First-principles data

When Zr solute at the (11-24)[1-100] symmetrical tilt grain boundary in hcp Ru (most stable site, solute coverage of 1 atom per 0.65 nm²) is calculated with r²SCAN, the solute-to-nearest-Ru distance for the Zr solute is 2.81 angstrom, the net atomic charge of the Zr solute (Bader) is 1.62 e and the zirconium solute atomic volume from Voronoi analysis is 16.7 Å³.